When a free-standing (110) film of 6 cation layers cut from rutile (P42/mnm) TiO2 (2×1 cell, bare, doped with 1 Al for Ti and 1 F for O per 38 Å² cell, dopants in the middle layers) is calculated with PBEsol on r²SCAN+rVV10 geometries (remark: not checked against measurements), the solution energy (taking up corundum and HF and giving off rutile TiO2 and H2O) is -0.289 eV per Al and the magnitude of the change on doping in the vacuum-level step is 0.20 eV.